Simulation summary

SCAN+rVV10 run on CuTi2Sb3 (P-4m2) finished: density of states within about 0.2 eV of the Fermi level = 0.733 states/eV per atom
GGA-PBEsol run on ReGe (P2_13) finished: density of states within about 0.2 eV of the Fermi level = 0.711 states/eV per atom
vdW-DF-cx run on TiMoMn4 (F-43m), +1.6% biaxial strain in the (001) plane (remark: doubtful: the average over energy may be far from the value at the Fermi level itself, and can even change the other way) finished: density of states within about 0.2 eV of the Fermi level = 1.611 states/eV per atom
r2SCAN meta-GGA run on CoCu2Ti4 (R-3m), on the lattice of CoCu2Al4 finished: density of states within about 0.2 eV of the Fermi level = 1.049 states/eV per atom
DFT-LDA run on CaTiPt6 (P4/mmm) finished: density of states within about 0.2 eV of the Fermi level = 0.718 states/eV per atom
HSE06 hybrid DFT run on SrNi2In2 (C2/m) finished: density of states within about 0.2 eV of the Fermi level = 0.419 states/eV per atom, shear modulus (Hill average) = 26.76 GPa, Young's modulus (Hill average) = 69.59 GPa, Poisson's ratio (Hill average) = 0.300, longitudinal speed of sound in a polycrystal = 3.731 km/s, transverse speed of sound in a polycrystal = 1.994 km/s
r2SCAN meta-GGA run on SrCuF6 (R-3m) finished: density of states within about 0.2 eV of the Fermi level = 0.300 states/eV per atom, spin polarisation near the Fermi level = 99.15 %, largest spin moment on one atom = 0.628 μB
HSE06 hybrid DFT run on Sc4ZrAg (P4/mmm), under biaxial strain of +1.6% in the (001) plane finished: density of states within about 0.2 eV of the Fermi level = 0.838 states/eV per atom, energy relative to the unstrained cell = 4.380 meV/atom, mean in-plane stress, positive in tension = 1.742 GPa